We ran HSE06 on the Sc_Si defect in diamond cubic silicon in Fd-3m, cubic (most favourable atomic arrangement for each defect charge) and found that its charge-state transition level (+/0) referenced to the VBM is 0.20 eV, its pressure coefficient of the energy separation from the VBM up to the (+1/0) level is 50 meV/GPa and its shift per unit pressure of the (+1/0) trap depth measured from the conduction band edge, EC − ET is -68 meV/GPa.
When the He_i defect in alpha-aluminum oxide in R-3c, rhombohedral (at the global minimum of its migration energy profile) is calculated with HSE06 (remark: not checked against measurements), the defect relaxation volume for q = 0 is 3.0 Å³.
When the reaction Mo((CH3)3CN)2(N(CH3)2)(NH2)* → Mo((CH3)3CN)2(N(CH3)2)(NH)* + H* on Mo/N-terminated β-Mo2N(001) is calculated with r²SCAN+rVV10//rev-vdW-DF2 (remark: the same calculation in rev-vdW-DF2 missed its lab check; the program warned about an electronic state), the activation energy (Ea) relative to the adsorbed reactant state is 1.51 eV.
When self-trapped holes (a peroxide at charge +2) in amorphous InGaZnO4 of low density (4.75 g/cm³) (on atoms within a few Å of an O site at the top of the valence band, originally bonded to Zn at 1.92 Å, Zn at 1.94 Å, In at 2.12 Å, Fermi level at the conduction band minimum, against the perfect film) is calculated with DD-PBE0 (remark: a learned potential made the glass; not checked against measurements, and a related check on crystals missed; one site in one model; includes a lasting rearrangement of the glass), the formation energy at charge +2 is 4.75 eV.
When an unsupported nanowire of diameter 0.58 nm with its axis along [2-1-10], made of palladium silicide in P-62m, hexagonal (12 atoms/cell, cell formula Pd8Si4) is calculated with PBEsol + non-self-consistent spin-orbit coupling on rescaled r²SCAN geometries (remark: partly reconstructed from the ideal cut), the g(EF), electronic density of states per atom at the Fermi level is 0.659 states/(eV atom).
When the gas-phase dissociation Hf(iPr)(OMe)3⁺ → Hf(OMe)3 + iPr⁺ is calculated with ωB97M-V//ωB97X-D3(BJ) (remark: not checked against measurements), the ΔE of dissociation at 0 K is 2.94 eV.
We ran DD-r²SCAN on the F_O defect in α-quartz silicon dioxide (μ_tot(q = 0) = 1 μB, μ_tot(q = -1) = 0 μB, q = -1 in a metastable atomic configuration) (remark: one charge is never the lowest (negative U); such values missed their lab check) and found that its luminescence band width at 0 K for capture of an electron by the defect with charge 0 is 0.70 eV and its FWHM at 0 K of the luminescence from hole capture by a centre of charge -1 is 0.71 eV.
We ran rev-vdW-DF2 on an ordered monolayer of the thiol C18H38S (R-SH → RS* + ½ H2, R = octadecyl) on Pt(111) (clean surface) (surface density 3.75 molecules per nm², 1 in each cell) and found that its n(gauche) for the tail bonds is 0 per cell, its average number of molecule–surface bonds is 3 per molecule and its average S–Pt bond length (molecule–surface) is 2.52 Å.